First-principles data

SnO2:Mo (P42/mnm, 2.08% of Sn sites, [Mo] = 5.7×10²⁰ cm⁻³), periodic array of neutral dopants, at the undoped r2SCAN lattice, no spin-orbit coupling; r²SCAN (remark: not checked against measurements; dopant states pin the Fermi level, so the carrier count is an estimate); mean energy of the lowest minority-spin Mo d level in the conduction band (above the valence band edge): 3.71 eV; bottom of the lowest minority-spin Mo d level in the conduction band (above the valence band edge): 3.59 eV; top of the lowest minority-spin Mo d level in the conduction band (above the valence band edge): 3.83 eV; filling of the lowest minority-spin Mo d level in the conduction band: 0.0 %; share on Mo of the lowest minority-spin Mo d level in the conduction band: 72 %